Simulation summary

When amorphous indium magnesium oxide (Mg/(In+Mg) = 0.1) is calculated with r2SCAN+rVV10 (remark: a learned potential made the glass), the average In Born effective charge Z* is 3.21 e, the average Mg Born effective charge Z* is 2.03 e and the average O Born effective charge Z* is -2.14 e.